Computed values

Compound; System; Method; Remark; Binding energy versus interstitial F 5.8 Å into amorphous In2O3, positive if bound, p-type limit with EF at the a-In2O3 VBM [eV]
O-deficient site (V_O) with added F close to the a-HfO2/a-In2O3 interface; 1.3 Å into the amorphous In2O3 from interface 1; r2SCAN meta-GGA; "one site in one model; a nearby site is lower; a lower state of another sort isn't counted; a lower structure may be missing; not checked against measurements"; 1.11